First-principles data

compound & space group & case & functional & remark & result \\
\hline
α-GeTe & R3m & interstitial N, with the pure elements as reservoirs & rev-vdW-DF2 with HSE06 band edges & a lower state may be missing; not checked against measurements & formation energy with Fermi level in mid gap 1.70 eV; most stable charge with Fermi level in mid gap -1 e \\
Al substituting for W at the coincidence interface of tetragonal WSi2(110) with Ti-terminated TiN(111) & - & one solute atom per 0.71 nm², matched at 4:9 surface cells, rotated by 0.2°, TiN strained by 1.2% and 0.4% & RPBE & the same calculation in r2SCAN missed its lab check; an idealized interface, with no sites tried inside the TiN; the conductor would break within itself first & Rice-Wang change in the work of separation per solute atom (negative if embrittling) (solute on the WSi2 fracture surface) -1.05 eV \\
a-InGaZnO4 & - & O atom (bonded to 3 Ga; 3.63 Å from the defect) at an O vacancy (charge 0; the missing O was bonded to 1 In and 2 Ga; nearest metals Ga at 1.6 Å, Ga at 1.8 Å, In at 2.3 Å, Zn at 2.9 Å and Zn at 3.0 Å) & LAK on r²SCAN geometries & such values missed their lab check; a learned potential made the glass & quadrupole coupling C_Q of ¹⁷O 4.79 MHz \\
the reaction AlH(CH3)2Cl* + Ir(CO)3* → Al(CH3)2Cl* + IrH(CO)3* on Al/Ir-terminated IrAl(110) & - & - & optB88-vdW//rev-vdW-DF2 & this method puts whole depositions too far uphill; a bond is so stretched that an adsorbate may be little more than its pieces & reaction energy (each species adsorbed separately) 0.47 eV \\
Ge_Mo in free-standing monolayer 2H-MoTe2 & - & - & r²SCAN+rVV10 & such values missed their lab check & transition level above valence band (-1/-2) 1.37 eV; transition level below conduction band (-1/-2) -0.19 eV; transition level relative to the vacuum level (-1/-2) -3.71 eV \\
w-ZnO with 2.08% Hf and 2.08% compensating vacancies on the cation sublattice & - & stress-free, Zn46HfO48 SQS supercell, one configuration, monodomain & DFT-LDA & not checked against measurements & elastic constant C11 207 GPa; elastic constant C12 131 GPa; elastic constant C13 112 GPa; elastic constant C33 203 GPa; elastic constant C44 36 GPa \\
OH-terminated amorphous HfO2 (6.7 OH nm⁻²) & - & O atom (bonded to H and C; donating an H bond to O) of intact adsorbed tBuCOOH, coverage = 0.84/nm2 & r²SCAN ΔSCF on r²SCAN+rVV10 geometries & its lab check passed, but had no case like this; one small patch, and a learned potential made the glass; at best metastable, as a reacted form is lower & core-level O 1s binding energy (from the vacuum level of the adsorbate-free surface, calibrated to one measured line) 538.10 eV; core-level O 1s binding-energy shift (relative to the substrate's own line) 3.75 eV; initial-state part of the O 1s shift (relative to the substrate's own line) 2.48 eV; final-state (screening) part of the O 1s shift (relative to the substrate's own line) 1.27 eV \\
*CH2NH2 → *CH2NH + *H on the Al/Ni-terminated NiAl(110) facet & - & - & r²SCAN+rVV10//rev-vdW-DF2 & the same calculation in rev-vdW-DF2 missed its lab check & activation barrier from the adsorbed reactant 1.06 eV \\
gaseous RuMeCl & - & name: chloro(methyl)ruthenium & B2GP-PLYP-D3(BJ)//ωB97X-D3(BJ) & not checked against measurements; a ground state's spin is unsure & adiabatic ionization energy 8.16 eV; vertical electron affinity 2.05 eV; adiabatic electron affinity 2.15 eV \\
(Zn, Zr)-codoped w-GaN with Zn on 4.17% and Zr on 4.17% of cation sites & - & no applied stress, one SQS realization with cell contents Ga44Zn2Zr2N48 & r2SCAN meta-GGA & not checked against measurements & electromechanical coupling kt² 1.9 % \\
gas-phase dissociative electron attachment e⁻ + GeF4(OMe2) → GeF3(OMe2) + F⁻ & - & - & ωB97M-V//ωB97X-D3(BJ) & not checked against measurements & thermochemical threshold energy at 0 K 1.86 eV \\
hexagonal GaN & P63mc & wurtzite phase, tensile loading in the [2-1-10] direction under 4 GPa constant confining pressure, remaining stresses relaxed, stress and strain measured from the hydrostatically compressed state & r2SCAN meta-GGA & - & true tensile stress (at 1% tensile strain) 2.97 GPa; true tensile stress (at 2.5% tensile strain) 7.26 GPa; true tensile stress (at 5% tensile strain) 14.0 GPa; true tensile stress (at 7.5% tensile strain) 19.9 GPa; true tensile stress (at 10% tensile strain) 25.1 GPa; true tensile stress (at 12.5% tensile strain) 29.5 GPa \\
alpha-quartz SiO2 & P3221 & C on Si's site next to Ga on Si's site, charge 0, C1 symmetry, local vibrational mode: the highest of 2, mainly a stretch of O-C & r2SCAN meta-GGA & its lab check passed, but had no case like this & isotope shift of the harmonic wavenumber (¹³C in place of ¹²C at the defect's C) -42.7 cm-1; isotope shift of the harmonic wavenumber (¹⁸O in place of ¹⁶O at an O 1.24 Å from the defect's C) -25.7 cm-1 \\
gas-phase dissociative electron attachment e⁻ + CaMe2 → CaMe⁻ + CH3 & - & - & CCSD(T)//ωB97X-D3(BJ) & not checked against measurements & thermochemical threshold energy at 0 K 1.20 eV \\
cubic O3Y2 & Ia-3 & Cu interstitial defect (Cu_i) & r2SCAN meta-GGA & the guest may have taken a host atom's site & distance from the Cu atom to its nearest neighbour, O (charge -1) 2.01 Å \\
N on S's site beside N on S's site across the layer in free-standing monolayer 2H-MoS2 & - & - & r²SCAN+rVV10 & - & most stable charge with Fermi level in mid gap 0.00 e \\
an adlayer of CH3C on Al-terminated θ-CuAl2(001) & - & 1.46 nm² cell & r²SCAN+rVV10//rev-vdW-DF2 & not checked against measurements & mean formation energy per adsorbate (0.7 per nm², against CH4(g) and H2(g)) 1.70 eV; mean formation energy per adsorbate (2.7 per nm², against CH4(g) and H2(g)) 1.62 eV \\
gaseous CuH2 & - & name: copper dihydride & r²SCAN-D4//ωB97X-D3(BJ) & not checked against measurements; the double hybrid and the other functionals disagree & adiabatic ionization energy (the cation is rearranged) 7.33 eV; vertical electron affinity 1.49 eV; adiabatic electron affinity 2.33 eV \\
the gas-phase dissociation SnFI⁺ → SnF⁺ + I & - & - & ωB97M-V//ωB97X-D3(BJ) & not checked against measurements & dissociation energy at 0 K 0.81 eV \\
reaction Ru(Me-amd)(CO)2* → Ru(CO)2* + Me-amd* on Ru(10-15) & - & Me-amd: N,N'-dimethylacetamidinate & harmonic transition-state theory on rev-vdW-DF2 & this method missed its lab check on barriers & log10 of the forward rate constant in s⁻¹ (200 °C) 10.8; log10 of the forward rate constant in s⁻¹ (300 °C) 11.2; log10 of the forward rate constant in s⁻¹ (400 °C) 11.6; log10 of the backward rate constant in s⁻¹ (300 °C, per site at unit coverages) 8.3 \\
aqueous-phase [Ti(C7H4O3)(OH)2(H2O)2] & - & distorted octahedral, singlet, ligand bound by 1 carboxyl O and 1 phenolic O; ligand, in any protonation state: salicylate & B3LYP-D4/C-PCM with no outer waters & - & bond length from Ti to the ligand's phenolic O 1.910 Å; bond length from Ti to the ligand's carboxyl O 1.926 Å; shortest bond length from Ti to hydroxide 1.823 Å; longest bond length from Ti to hydroxide 1.837 Å; shortest bond length from Ti to water 2.161 Å; longest bond length from Ti to water 2.297 Å \\
wurtzite-type ZnO substituted with sodium on 4.17% of the cation sites and compensating oxygen vacancies on 2.08% of the oxygen sites & - & stress-free, Zn46Na2O47 SQS supercell, one configuration, monodomain & r²SCAN+rVV10 & not checked against measurements & piezoelectric constant e33 1.31 C/m²; piezoelectric constant e31 -0.65 C/m²; piezoelectric constant e15 -0.50 C/m²; piezoelectric constant e31,f of a clamped film -1.37 C/m² \\
(10-10) surface of wurtzite ZnO with 6.0 HCl per nm² adsorbed on the bare surface & - & periodic surface cell, 1.34 nm² in area & r²SCAN+rVV10 & - & mean Bader charge (added Cl bonded to 2 Zn) -0.64 e; mean Cl-Zn bond length (added Cl bonded to 2 Zn) 2.410 Å \\
wurtzite AlN with Mg on 25% of the cation sites and Zr on 25% of the cation sites, with the dopants filling whole columns along c & - & stress-free, Al24Mg12Zr12N48 cell & r²SCAN+rVV10 & - & effective coordination number of Al 4.0; mean bond length of Al 1.904 Å; effective coordination number of Mg 3.9; mean bond length of Mg 2.086 Å; effective coordination number of Zr 4.2; mean bond length of Zr 2.093 Å \\
Rh(111) with adsorbed PH3 & - & - & RPBE//rev-vdW-DF2 & the same calculation in rev-vdW-DF2 missed its lab check on binding energies & harmonic free energy of adsorption at 10 Pa (200 °C) 0.02 eV; harmonic free energy of adsorption at 10 Pa (300 °C) 0.24 eV; harmonic free energy of adsorption at 10 Pa (400 °C) 0.46 eV \\
Si3N4 on the polar planes of GaN & - & Ga atom (bonded to 3 N at 1.92 to 1.98 Å; 1.8 Å from the defect's centre; 0.8 Å into the GaN from the interface at the Ga face (0001) of GaN) at an N vacancy (charge 0; spin moment 1 μB; 1.4 Å into the GaN from the interface at the Ga face (0001) of GaN) in a stack & r²SCAN ΔSCF on HSE06 geometries & atoms' shifts narrowly missed their lab check; one small model of the interface; the mean of any spin-split line; includes a move of the unpaired electrons, which photoemission may not show & core-level Ga 2p binding-energy shift (relative to the same atom without the defect) -0.02 eV \\
dissociative electron capture by gaseous SiHFClI to give SiHFCl⁻ and atomic iodine & - & - & PBE0-D3(BJ)//ωB97X-D3(BJ) & not checked against measurements & thermochemical threshold energy at 0 K 1.27 eV \\
zinc-blende GeSi & - & Y-for-Si substitution (YSi), ordered-alloy cell, N↑ − N↓ equivalent to 0 μB with defect charge +1 and 1 μB with defect charge 0 & DD-r²SCAN & a lower electronic state was found; such values missed their lab check & vertical emission energy if radiative (electron capture at charge +1) 0.83 eV; vertical photoionization energy (hole release from charge +1) 0.26 eV \\
WC-type BRu & - & - & rev-vdW-DF2 & - & shortest B-B distance 2.854 Å; shortest B-Ru distance 2.182 Å; shortest Ru-Ru distance 2.854 Å \\
gas-phase dissociative ionization e⁻ + Ta(NMe2)4 → Ta(NMe2)3⁺ + NMe2 + 2 e⁻ & - & - & B2GP-PLYP-D3(BJ)//ωB97X-D3(BJ) & not checked against measurements & thermochemical threshold energy at 0 K 8.50 eV \\
RhAl & Pm-3m & Al vacancy & DFT (PBEsol) & the same calculation in r2SCAN missed its lab check on diffusion in compounds & effective formation energy (stoichiometric crystal at 300 °C) 0.93 eV \\
freestanding Hf0.5Zr0.5O2 membrane with (100) faces and 6 cation layers, derived from the monoclinic P21/c polymorph & - & strained -3% along both in-plane axes, Hf and Zr on alternating atomic planes, nothing adsorbed & HSE06 on r²SCAN+rVV10 geometries & not checked against measurements & surface energy (mean of both faces, relative to the equally strained crystal) 1.8 J/m²; energy relative to the bulk monoclinic (P21/c) phase without strain 564.3 meV per cation; energy of the equally strained crystal that it was cut from relative to the bulk monoclinic (P21/c) phase without strain 80.4 meV per cation; magnitude of the difference between its faces' vacuum levels 0.00 eV \\